Simulation summary

Within LDA, CsKScBiSe₄ in P2/m is found to have a directionally averaged hole effective mass (harmonic mean) of 0.657 mₑ. Ba4SeSH4 in Cmmm was studied in PBEsol (remark: doubtful), where its directionally averaged hole effective mass (harmonic mean) equals 1.431 mₑ.